Computed values

r2SCAN run on a-InGaZnO4 at a low density of 4.75 g/cm³, Zn atom (bonded to 4 O; 3.77 Å from the defect) at interstitial H (charge +1; as a hydroxyl; nearest metals In at 2.6 Å, In at 2.7 Å, Zn at 3.0 Å, Zn at 3.6 Å and Zn at 3.8 Å) (remark: such values missed their lab check; a learned potential made the glass) finished: C_Q(⁶⁷Zn) = -15.0 MHz, ηQ = 0.48
LAK on r²SCAN geometries run on amorphous indium zinc oxide with an atomic In:Zn ratio of 1:3, Zn atom (bonded to 4 O; to 3 O without the defect; 2.80 Å from the defect) at an O vacancy (charge +2; the missing O was bonded to 2 In and 2 Zn; nearest metals In at 1.6 Å, Zn at 2.8 Å, In at 2.8 Å, Zn at 3.2 Å and Zn at 3.2 Å) (remark: such values missed their lab check; a learned potential made the glass; includes a lasting rearrangement of the glass) finished: C_Q(⁶⁷Zn) = 25.1 MHz